{"compound": "Li3Zr2Ir4Te12", "space_group": "P2/m, no. 10", "method": "r²SCAN+D4", "formation energy [eV/atom]": -0.7}